DFT results

When P_O in dreyerite (BiVO4) (1 out of 24) is calculated with r²SCAN+D3(BJ)-ATM, the substitutional energy is 5.93 eV.
When the (111) surface plane of Rb2WBr6 (Fm-3m) (6.0 Å thick) is calculated with r²SCAN, the theoretical electronic band gap is 0.00 eV.
We ran r²SCAN on the (101) surface plane of PdS (P42/mmc) (6.0 Å thick) and found that its surface energy σ is 0.70 J m⁻².
When K_Ba in Ba2TiSnO6 (Fm-3m) (1 out of 8) is calculated with GGA-PBEsol, the substitutional energy is 4.43 eV.
We ran DFT-LDA on TiSnS3Se (P3m1) and found that its heat of formation is -0.90 eV per atom.
We ran GGA-PBEsol on the (110) surface plane of MnCo5Ga4 (P4/mmm) (4.0 Å thick) and found that its DOS within ~0.2 eV of EF is 1.498 states/eV per atom, its spin polarization around the Fermi energy is -53.73 % and its maximum local spin moment is 3.273 Bohr magnetons.
When the (110) surface of MgSc2Co (P4/mmm) (8.8 Å film) is calculated with HSE, the theoretical electronic band gap is 0.00 eV.
When the (11-20) surface of Y3N2 (R-3m) (3.5 Å film) is calculated with GGA-PBEsol, the workfunction is 2.89 eV.
When TaNb4Ga3 (C2/c) is calculated with r²SCAN, the lattice parameter a is 11.47 Å, the b lattice parameter is 10.27 Å and the cell length c is 5.103 Å.
We ran DFT-LDA on the (100) surface plane of Ir2Zn2B (P4/mbm) (11.3 Å thick) and found that its workfunction is 4.22 eV.
We ran HSE on FeZn2 (Cmcm) and found that its DOS within ~0.2 eV of EF is 0.267 states/eV per atom, its spin polarization around the Fermi energy is -15.50 % and its maximum local spin moment is 2.999 Bohr magnetons.
When ordered CuAlSe0.5Te1.5 (Cm) is calculated with GGA-PBEsol, the volume is 25.5 A^3/atom.